DFT results

- adlayer of hfac on Ir(100), 1.86 nm² cell, hfac: hexafluoroacetylacetonate: rev-vdW-DF2 (remark: not checked against measurements; a forced packing, past saturation) average formation energy per adsorbate at a coverage of 3.2 nm⁻², relative to gas-phase H$_2$O, CH$_4$, HF and H$_2$ 8.97 eV, average formation energy per adsorbate at a coverage of 3.8 nm⁻², relative to gas-phase H$_2$O, CH$_4$, HF and H$_2$ 9.60 eV
- Al-terminated Ni$_2$Al$_3$(10-11) with an adlayer of CH$_3$C, surface cell area 1.21 nm²: rev-vdW-DF2 (remark: not checked against measurements) mean reaction energy per adsorbate for forming the adlayer from CH$_4$(g) and H$_2$(g), at 0.8 nm⁻² 0.95 eV, mean reaction energy per adsorbate for forming the adlayer from CH$_4$(g) and H$_2$(g), at 4.1 nm⁻² 1.12 eV, mean reaction energy per adsorbate for forming the adlayer from CH$_4$(g) and H$_2$(g), at 5.0 nm⁻² 1.36 eV, mean reaction energy per adsorbate for forming the adlayer from CH$_4$(g) and H$_2$(g), at 5.8 nm⁻² 1.53 eV, mean reaction energy per adsorbate for forming the adlayer from CH$_4$(g) and H$_2$(g), at 8.3 nm⁻² 1.95 eV
- CH$_3$O adsorbed on Co/Si-terminated CoSi$_2$(110), surface cell area 1.21 nm²: RPBE//rev-vdW-DF2 (remark: not checked against measurements) ΔE$_f$ per adsorbate at θ = 0.8 nm⁻² (ref. CH$_4$(g), H$_2$O(g), H$_2$(g)) 0.56 eV, ΔE$_f$ per adsorbate at θ = 3.3 nm⁻² (ref. CH$_4$(g), H$_2$O(g), H$_2$(g)) 0.69 eV, ΔE$_f$ per adsorbate at θ = 4.9 nm⁻² (ref. CH$_4$(g), H$_2$O(g), H$_2$(g)) 0.87 eV, ΔE$_f$ per adsorbate at θ = 6.6 nm⁻² (ref. CH$_4$(g), H$_2$O(g), H$_2$(g)) 0.98 eV, ΔE$_f$ per adsorbate at θ = 8.2 nm⁻² (ref. CH$_4$(g), H$_2$O(g), H$_2$(g)) 1.19 eV, ΔE$_f$ per adsorbate at θ = 9.9 nm⁻² (ref. CH$_4$(g), H$_2$O(g), H$_2$(g)) 1.50 eV
- adlayer of hfac on Al/Cu-terminated η2-CuAl(001) (axes b < c < a), 1.48 nm² cell, hfac: hexafluoroacetylacetonate: r2SCAN+rVV10//rev-vdW-DF2 (remark: not checked against measurements) average formation energy per adsorbate at a coverage of 2.7 nm⁻², relative to gas-phase H$_2$O, CH$_4$, HF and H$_2$ 7.86 eV
- an adlayer of atomic Cl on Al-terminated D023-ZrAl3(110), 1.47 nm² cell: optB88-vdW//rev-vdW-DF2 (remark: not checked against measurements; the surface itself rearranges; at best metastable in rev-vdW-DF2; may be far too high, as forms that rebuild the surface were set aside) average formation energy per adsorbate with respect to Cl$_2$ gas, 11.6 adsorbates/nm² -2.09 eV